First-principles data

When Li on Al's site next to S on N's site in wurtzite AlN in P63mc (charge +2, spin 3/2, about C3v symmetry) is calculated with r²SCAN on HSE06 geometries (remark: the ground state is unsure), the total net spin on aluminum atoms is 0.04 electrons, the total net spin on lithium atoms is 0.09 electrons, the total net spin on nitrogen atoms is 2.69 electrons and the total net spin on sulfur atoms is 0.18 electrons. We ran DD-PBE0 on HSE06 geometries on an aluminum atom occupying a silicon lattice site neighboring a silicon-on-nitrogen antisite in beta-Si3N4 in P6_3/m (net charge +1, electron spin 1/2, host N site with 3 bonds to Si averaging 1.73 Å, symmetry close to C1) (remark: this charge is never the stable one) and found that its total net spin on aluminum atoms is 0.10 electrons, its total net spin on nitrogen atoms is 0.32 electrons and its total net spin on silicon atoms is 0.58 electrons. We ran r²SCAN on HSE06 geometries on a silicon atom occupying an aluminum lattice site neighboring an interstitial hydrogen atom in theta-Al2O3 (net charge +1, electron spin 1/2, host Al site with 4 bonds to O averaging 1.77 Å, symmetry close to C1) (remark: this charge is never the stable one) and found that its total net spin on aluminum atoms is 0.05 electrons, its total net spin on hydrogen atoms is 0.47 electrons, its total net spin on oxygen atoms is 0.43 electrons and its total net spin on silicon atoms is 0.05 electrons. When an aluminum atom occupying a germanium lattice site neighboring a silicon atom occupying a germanium lattice site in hexagonal GeO2 (q = 0, S = 1/2, approximately C1 symmetry) is calculated with DD-PBE0 on HSE06 geometries (remark: HSE06, which gave the structure, may spread the hole too far), the total net spin on aluminum atoms is -0.01 electrons, the total net spin on germanium atoms is -0.01 electrons, the total net spin on oxygen atoms is 1.02 electrons and the total net spin on silicon atoms is 0.00 electrons.